| formula | system | theory | remark | Fermi level above the amorphous InGaZnO4 VBM at which charge states +4 and +3 have equal formation energy [eV] |
|---|---|---|---|---|
| N on O's site with added H near the interface of amorphous SiO2 on amorphous InGaZnO4 (model 2) | 1.8 Å into the amorphous SiO2 from interface 1 | HISS | one site in one model; a metastable level in HSE06; the passivant doesn't stay bonded at the defect; includes a wider rearrangement of the stack; an unsure charge correction; its depth differs with its charge; the same calculation in HSE06 missed its lab check | 1.49 |